r2SCAN + SOC run on Bi2S6O21 (P-1, triclinic) finished: spin splitting of the valence band = 0.00 meV, valence-band spin-splitting constant = 0.00 eV Å, conduction band spin-splitting energy = 0.00 meV, coefficient α of the linear-in-k spin splitting in the conduction band = 0.00 eV Å
r²SCAN run on Zr3Al4C6 (R-3m) finished: plasma frequency = 2.56 eV, √⟨v_F²⟩ = 4.48 ×10⁵ m/s, product of electrical resistivity ρ and carrier mean free path λ = 38.2 ×10⁻¹⁶ Ω m², lowest Drude plasma frequency = 0.85 eV, maximum plasma frequency = 3.07 eV, product of bulk resistivity and mean free path (ρ0λ) along the optimal axis = 26.8 ×10⁻¹⁶ Ω m²
r²SCAN run on SrNiAs2 (Cmcm, orthorhombic) finished: rigidity modulus = 35.1 GPa, elastic modulus (E) = 91.7 GPa, Poisson coefficient = 0.31, mass per unit volume = 6.15 g cm⁻³, bulk modulus = 78.9 GPa, universal elastic anisotropy (AU) = 0.48
r2SCAN+rVV10 run on RaHfAs2 (R-3m, rhombohedral) finished: distance between the nearest hafnium and arsenic atoms = 2.77 Å, distance between the nearest radium and arsenic atoms = 3.32 Å
r²SCAN run on YbAg2Se2 (P-3m1, trigonal) finished: distance between the nearest silver and selenium atoms = 2.76 Å, distance between the nearest ytterbium and selenium atoms = 2.94 Å
r²SCAN run on Na2PbTcF8 (P2/m, monoclinic) finished: m* of holes at 3° from the a-axis = 3.5 m₀, hole eff. mass (b direction) = 5.2 m₀, hole effective mass mh* at 3° from the (001) normal = 43 m₀
r²SCAN run on NaO2 (Pnnm) finished: Pugh's ratio B/G = 2.96, speed of sound (longitudinal) = 4.75 km s⁻¹, transverse elastic wave velocity vt = 2.29 km s⁻¹, average acoustic velocity = 2.58 km s⁻¹, θD = 325 K, lower limit of lattice thermal conductivity = 0.93 W m⁻¹ K⁻¹
GW (G₀W₀@r2SCAN) run on La3SbO7 (Cmcm) finished: calculated smallest valence-to-conduction band separation at the same k-point = 5.50 eV, QP renormalization factor Z_VBM = 0.77, quasiparticle weight at the conduction band minimum = 0.82, calculated band gap with SOC = 5.13 eV, calculated spin-orbit-corrected direct band-gap energy = 5.49 eV
r²SCAN run on FrCu2F6 (I41/amd) finished: abs(m_spin) on Cu (SOC) = 0.97 μB
r2SCAN+rVV10 run on C5H5Br2N3 (Pbcn) finished: calculated smallest valence-to-conduction band separation at the same k-point = 2.92 eV
r²SCAN run on ordered Sr0.5Ca0.5Cu5 (Pmmm, orthorhombic) finished: resistivity–mean free path product along the worst axis = 15.4 ×10⁻¹⁶ Ω m²
r2SCAN+U run on AlV2F9 (P-3m1) finished: convex hull distance ΔE_hull = 24 meV/atom, mass per unit volume = 3.07 g cm⁻³